Computed values

Formula, Space group, Functional, Remark, Enthalpy of formation [eV/atom]
IrTiO3, No. 161, LAK, doubtful: it includes the strain energy of another functional's geometry, -1.93
Sc6O3N2, No. 12, r²SCAN, -, -2.60